DFT results

strontium scandium hafnium oxide (SrSc2HfO6) [P-3m1] by PBEsol => average volume per atom 13.4 Å³ per atom
Al3AsSb2 [P3m1] by PBEsol => C13 31.55 GPa, C33 114.6 GPa, C44 27.98 GPa, Poisson's ratio from the Hill-averaged bulk and shear moduli 0.270, H_V (empirical estimate) 4.782 GPa, longitudinal wave velocity of the polycrystalline aggregate 4.954 km/s
Ca-Ag-In compound CaAg2In [Fm-3m] by PBEsol => mean density of states in a window of roughly ±0.2 eV centred on E_F 0.432 states/eV per atom, Fermi velocity averaged over the Fermi surface 8.137 10⁵ m/s
CsLiSe [P4/nmm] by PET-OMAD-S (machine-learned potential) => heat of formation -1.22 eV/atom
Cd5S2Se2Te [R3m] by PBEsol => average volume per atom 22.1 Å³ per atom
cubic Pt3Al by OFR2 => average volume per atom 14.6 Å³ per atom
Rb2MgGeTe4 [I-42m], +1.6% (100) biaxial strain by PBEsol (remark: doubtful) => ε_s 10.0
HfTi3Mo2Pt2 [I4mm], +2.4% biaxial strain in the (110) plane by r2SCAN+SOC => mean density of states in a window of roughly ±0.2 eV centred on E_F 0.610 states/eV per atom
HfSn2Se6 [C2/m] by HSE06+D3(BJ) => theoretical direct band gap 1.124 eV
ordered Cs0.5Rb0.5F [P4/mmm] by LDA => theoretical E_g 5.89 eV
PtCuPSe2 [Cmc21] by r2SCAN => mean density of states in a window of roughly ±0.2 eV centred on E_F 0.109 states/eV per atom
SnSiSe4 [I-4] by PBEsol => lowest zone-centre optic mode frequency (negative when imaginary) 50.08 cm-1, average high-frequency dielectric constant 7.653, direction-averaged lattice contribution to the thermal conductivity at 300 K 1.636 W/(m K), lattice contribution to the thermal conductivity normal to the c axis at 300 K 1.389 W/(m K), lattice thermal conductivity (κ_xx + κ_yy + κ_zz)/3 at 300 K with one isotope per element 1.661 W/(m K), isotropically averaged refractive index n(λ → ∞) 2.766